According to DFT (r2SCAN), a complex of a missing Ga atom and substitutional O on the As site in GaAs (charge -2, atom: As with 3 Ga at 2.41 to 2.42 Å, 2.2 Å from the defect) has a net Bader charge on As in the ground state of -0.53 e and an As Bader charge variation ΔQ with respect to the perfect lattice of 0.14 e.
At the DFT (r2SCAN) level, As on Si's site next to F on O's site in alpha-quartz SiO2 (P3221) (charge -2, atom: As with 2 O at 1.83 Å and 1 Si at 2.50 Å, part of the defect) shows a net Bader charge on As in the ground state of 0.93 e.